DFT results

MACE-MPA-0 (machine-learned potential) predicts that ZrTiO4 (space group I-4m2) has a volume of 13.4 Å³ per atom.
DFT (PBE) predicts that a (0001) film of Ag (about 14 Å thick) has a work function of 4.42 eV.